Simulation summary

binary-encounter-Bethe (BEB) theory on G0W0 levels//ωB97X-D3(BJ) run on gaseous NbOCl2, name: dichlorooxoniobium (remark: not checked against measurements) finished: total electron-impact ionization cross section at 10 eV = 0.0578 Å², total electron-impact ionization cross section at 12 eV = 0.206 Å², total electron-impact ionization cross section at 15 eV = 1.67 Å², total electron-impact ionization cross section at 20 eV = 4.72 Å², total electron-impact ionization cross section at 30 eV = 8.62 Å², total electron-impact ionization cross section at 50 eV = 11.8 Å²
LAK on r2SCAN geometries run on a-GaZnO (Ga:Zn = 1:5), O atom (bonded to 4 Zn; 3.24 Å from the defect) (the higher in coupling of 2 such) at an O vacancy (charge 0; the missing O was bonded to 4 Zn; nearest metals Zn at 1.5 Å, Zn at 1.5 Å, Zn at 1.9 Å, Zn at 2.4 Å and Zn at 3.4 Å) (remark: such values missed their lab check; a learned potential made the glass) finished: oxygen-17 quadrupolar coupling C_Q = 1.75 MHz
rev-vdW-DF2 run on the reaction SiH3CH3* → SiH2CH3* + H* on Si-terminated tetragonal MoSi2(112) precovered with 3.6 (Cp) per nm², 1.65 nm² cell (remark: this method missed its lab check on clean surfaces' barriers; the layer rearranges into a higher form than its reference, and a lower one may exist; the search may have missed a lower arrangement of the layer) finished: Ea from the adsorbed reactant = 1.09 eV, activation energy of the reverse reaction from the separately adsorbed products = 1.09 eV, apparent activation barrier, referenced to the gas-phase reactant = 0.78 eV
r2SCAN on r2SCAN+rVV10 geometries run on 2H-WSe2 (P63/mmc) with P on 2.08% of the Se sites (6.7×10²⁰ cm⁻³), bulk layered crystal, periodic array of neutral dopants, at the undoped r2SCAN+rVV10 lattice, no spin-orbit coupling (remark: not checked against measurements; the sampled k-points may miss some valleys) finished: EV − EF (undoped host with the same number of holes in jellium) = 0.293 eV